HSE06 run on an O vacancy holding two H in amorphous In-Zn oxide (In:Zn = 1:2) (remark: a learned potential made the glass; not checked against measurements; a larger cell would probably lower r2SCAN's barrier at some sites) finished: between-site standard deviation of the lowest one-step barrier height ΔE‡ for converting a pair of M–H species to H₂ (net charge 0) = 0.26 eV, site-to-site variation (1σ) in the lowest single-hop activation barrier for 2 metal–H → metal–H + hydroxyl with net charge 0 = 0.35 eV